Calculated properties

At the r²SCAN+rVV10 level, NF3 adsorbed on bare NiAl(110) (coverage 1.08 per nm², intact) (remark: at best metastable, as a reacted form is lower in r2SCAN+rVV10) shows a shortest nonbonded distance from adsorbate N to surface Al of 3.06 Å and a largest change in F-N bond length on adsorption of -0.004 Å.